[r²SCAN+SOC] intermetallic AuGa₅ (space group P6̄2m, #189): E_f = 0.11 eV per atom
[HSE06] intermetallic Sc₃Ru₂Cu (space group Cmmm, #65) (remark: doubtful: it includes the strain energy of another functional's geometry): E_f = -0.64 eV per atom
[PET-OMat-S (machine-learned potential)] KNaGa₂Si₂ (potassium sodium gallium silicide) (space group P4mm, #99): E_f = -0.03 eV per atom
[optB86b-vdW] Zr4Te3Se (space group C2) (remark: doubtful: it includes the strain energy of another functional's geometry): E_f = -1.02 eV per atom
[PET-OMat-S (machine-learned potential)] intermetallic Rh₂CoAl₃ (space group P4/mmm, #123): E_f = -0.92 eV per atom
[r²SCAN+D4] Cs₂SrI₃Cl (space group Immm, #71): E_f = -2.19 eV per atom
[r²SCAN] CaLu₂O₄ (calcium lutetium oxide) (space group Fd3̄m, #227): E_f = -3.65 eV per atom
[r²SCAN] Mg₄SnS₃Se₂ (space group Imm2, #44): E_f = -1.29 eV per atom
[PET-OMat-S (machine-learned potential)] intermetallic MnPt₂Ni₉ (space group P3̄m1, #164): E_f = -0.09 eV per atom
[LDA] MgZr₃N (magnesium zirconium nitride) (space group Pmmm, #47): E_f = -0.98 eV per atom
[rVV10] Sn2ZrS2Se4 (space group P-3m1): E_f = -0.75 eV per atom
[MACE-MPA-0 (machine-learned potential)] ZrNi4Sn (space group F-43m): E_f = -0.39 eV per atom
[AM05] K2YBiTe4 (space group P2/m): E_f = -0.98 eV per atom
[r²SCAN] K₃Mg₂F₇ (potassium magnesium fluoride) (space group I4/mmm, #139): E_f = -3.47 eV per atom
[PBEsol] Sc₄Y₃N₇ (scandium yttrium nitride) (space group R3m, #160): E_f = -1.92 eV per atom
[r²SCAN+rVV10] CuMn₂InS₄ (copper manganese indium sulfide) (space group I4̄2m, #121): E_f = -0.94 eV per atom
[PBEsol] Au₂CdGeTe₄ (space group I4̄2m, #121): E_f = -0.07 eV per atom
[SCAN+rVV10] Sr2SH2 (space group P-3m1): E_f = -1.39 eV per atom
[PBEsol] CdCo₃O₄ (cadmium cobalt oxide) (space group P4̄m2, #115) (remark: not the ground state): E_f = -0.69 eV per atom
[MACE-MPA-0 (machine-learned potential)] Al₄SnO₈ (aluminum tin oxide) (space group C2/m, #12): E_f = -2.84 eV per atom
[r²SCAN] ordered MgS₀.₇₅Te₀.₂₅ (space group R3m, #160): E_f = -1.46 eV per atom
[AM05] BaSnZnSb₂ (barium tin zinc antimonide) (space group Cmc2₁, #36) (remark: doubtful: it includes the strain energy of another functional's geometry): E_f = -0.44 eV per atom
[PET-OMat-S (machine-learned potential)] Co2VSi3 (space group P-4m2): E_f = -0.46 eV per atom
[LDA] intermetallic ScTa₂ (space group Fd3̄m, #227): E_f = 0.22 eV per atom